## Hf2ZrTiO8 (P-42m)
PET-OMAD-S (machine-learned potential) results
remark: doubtful: the cell and its end members may not have kept one structure
energy of mixing from HfZrO4 and HfTiO4 in the Pban structure: -10.20 meV/atom